DFT results

CaHN in I4mm, no. 107
functional: r²SCAN
static ε$_{r}$: 14.0

Au$_{2}$Ga$_{2}$SSe$_{3}$ in C2, no. 5
functional: r²SCAN
static ε$_{r}$: 11.4

Fr$_{2}$Na$_{3}$Br$_{5}$ in C2/m, no. 12
functional: PBEsol
static ε$_{r}$: 6.6

Y4S2TeSeH4 in C2/m
functional: r²SCAN
static ε$_{r}$: 16.1

Mg2CdO3 in Immm
functional: r²SCAN
static ε$_{r}$: 18.3

InGaB$_{2}$N$_{4}$ in I-42m, no. 121
functional: r²SCAN
static ε$_{r}$: 14.5

Ag2CdI4 in I-42m, +2.4% biaxial strain in the (100) plane
functional: PBEsol
static ε$_{r}$: 6.9

BaV$_{2}$PdO$_{8}$ in P-3, no. 147, biaxial ε$_{∥}$ = +2%, (11-20) plane
functional: PBEsol
static ε$_{r}$: 14.2